Calculated properties

crystal  system  theory  remark  defect effective U parameter centered on charge state 0 [eV]
P on Si's site near the interface of SiO2 on the polar faces of 4H-SiC  2.3 Å into the amorphous SiO2 from interface 2, the C face, (000-1), of 4H-SiC against SiO2, at a site bonded to 1 C + 3 O  HSE06  one site in one model; its depth differs with its charge; this method missed its lab check  -1.93